Task: estimate the r2SCAN+rVV10 result for HgZn$_{2}$GaAsSe$_{3}$ [Pmm2].
Answer: modulus of rigidity 27 GPa and Young's modulus of elasticity 72 GPa

Q: What does DFT (r2SCAN) give for CeY$_{3}$N$_{4}$ [Pm-3m]?
A: The cell volume per atom is 15.1 Å³ per atom.

Task: estimate the DFT (r2SCAN) result for Na$_{2}$Ba$_{7}$Si$_{2}$S$_{7}$ [P31m].
Answer: enthalpy of formation -1.87 eV per atom

Task: estimate the r2SCAN+rVV10 result for Ge$_{28}$Sb$_{3}$ [R3m].
Answer: modulus of rigidity 42 GPa and Young's modulus of elasticity 104 GPa

Q: What does the RPA on the rivals' mixture (on r2SCAN's orbitals) give for Lu2ZrWRu4 [R-3m]?
A: The E$_{RPA}$(compound) − E$_{RPA}$(competing phases) is 47 meV per atom.

Task: estimate the r2SCANh result for Li2CuSnBS5 [C2221].
Answer: calculated E$_{g}$^dir 2.70 eV, density ρ 3.34 g/cm3 and energy relative to the most stable decomposition products 54 meV per atom

Q: What does DFT (r2SCAN) give for Hf$_{4}$AlN$_{2}$ [Cmcm]?
A: The density ρ is 12.07 g/cm3, the energy relative to the most stable decomposition products is 71 meV per atom, the cohesive energy is 6.74 eV per atom and the electronic density of states at the Fermi level N(E$_{F}$) is 0.35 per eV per atom.

Q: What does DFT (r2SCAN) give for Ce2ThO6 [Immm]?
A: The enthalpy of formation is -3.87 eV per atom.

Q: What does DFT (r2SCAN) give for the (01-11) surface plane of A-type Nd$_{2}$O$_{3}$ (remark: on (01−11), C next to Nd, H to Nd and O)?
A: The DFT-r2SCAN reaction barrier for CH$_{4}$ dissociation starting from the free molecule and clean surface is 0.58 eV, the activation barrier E$_{a}$ for CH$_{4}$(ads) dissociation calculated with the r2SCAN functional is 0.76 eV and the transition-state energy E$_{TS}$ for dissociative adsorption of CH$_{4}$ (r²SCAN) is 0.58 eV.

Task: estimate the DFT (r2SCAN) result for SnGe2Si [I-42d].
Answer: density ρ 4.92 g/cm3 and cohesive energy 3.88 eV per atom

Task: estimate the DFT (r2SCAN) result for KNaCuNbOTe$_{3}$ [P2$_{1}$/c].
Answer: incompressibility 13 GPa

Q: What does DFT (r2SCAN) give for CaMg$_{3}$O$_{4}$ [Cmmm]?
A: The modulus of rigidity is 108 GPa and the Young's modulus of elasticity is 262 GPa.

Q: What does DFT (r2SCAN) give for Aurivillius-phase BaBi$_{4}$Ti$_{4}$O$_{15}$ [Cmc2$_{1}$]?
A: The density ρ is 7.44 g/cm3.
Experimentally, BaBi4Ti4O15 (bismuth layer structure) has a density of 7.473 g/cm³ (theoretical (X-ray) density).

Q: What does DFT (r2SCAN) give for Mg$_{9}$PdSi$_{10}$P$_{20}$ [I-4]?
A: The density ρ is 2.46 g/cm3 and the cohesive energy is 3.82 eV per atom.

Q: What does DFT (r2SCAN) give for Ni2GeSi [Pmmn]?
A: The cell volume per atom is 12.2 Å³ per atom.

Task: estimate the DFT (r2SCAN) result for Sr$_{11}$Ge$_{4}$N$_{6}$ [P4/nbm].
Answer: optical dielectric constant calculated with r2SCAN 10.80

Task: estimate the DFT (r2SCAN) result for MgTi$_{3}$N [Pm-3m].
Answer: incompressibility 149 GPa

Task: estimate the DFT (r2SCAN) result for the (111) surface of PbBi2V2MoO12 [P-4].
Answer: E$_{surf}$ 0.31 J m-2

Task: estimate the hybrid DFT (HSE06) result for vacancy-ordered double perovskite Cs$_{2}$HfI$_{6}$.
Answer: calculated E$_{gap}$ 3.03 eV

Q: What does r2SCAN+U give for ScMo$_{2}$O$_{6}$ [P2$_{1}$]?
A: The largest site-resolved magnetic moment is 1.05 μ_B and the saturation magnetisation μ_0M_s is 0.00 T.

Task: estimate the DFT (r2SCAN) result for the (100) surface of SrZn3Ti4O12 [Im-3].
Answer: E$_{surf}$ 1.77 J m-2

Task: estimate the a fit to the RPA's screening (on r2SCAN's bands) result for LiGaS$_{2}$ [P3m1].
Answer: inverse screening length 1.22 Å⁻¹

Task: estimate the DFT (r2SCAN) result for the (10-17) surface of Pt4CdGa4Si3 [R3m].
Answer: E$_{surf}$ 1.01 J m-2

Q: What does PBE0 give for Y7Bi3O10Cl10 [Pm]?
A: The cell volume per atom is 19.6 Å³ per atom.